Computed values

Q: What does r2SCAN+U give for a (021)-oriented Mg8Ni15PdO24 surface (Cmm2)?
A: The surface energy is 2.24 J/m².

Task: estimate the r²SCAN result for a (101)-oriented MnZrN2 surface (Pnma).
Answer: surface energy 1.59 J/m²